Calculated properties

r²SCAN+rVV10 gives Br6Na4Zn [Cc] a formation energy of -1.53 eV per atom.